First-principles data

r2SCAN predicts that PdIn2 (Fm-3m) has an incompressibility of 90 GPa.

r2SCAN predicts that CaFe2O4-type In$_2$SrO$_4$ has an incompressibility of 147 GPa.

r2SCAN predicts that SnHf$_4$C$_2$S (P$\bar{6}$m2) has an incompressibility of 160 GPa.

r2SCAN gives Ni3Pt2 (I4/mmm) an incompressibility of 230 GPa.

r2SCAN predicts that Os$_4$PrB$_4$ (P4$_2$/n) has an incompressibility of 270 GPa.

r2SCAN gives Ga$_4$Mn$_2$Ti (I4/mmm) an incompressibility of 92 GPa.

r2SCAN gives BaAlH5 (Pna21) an incompressibility of 40 GPa.

r2SCAN gives CoLaGeSi$_2$ (I4mm) an incompressibility of 114 GPa.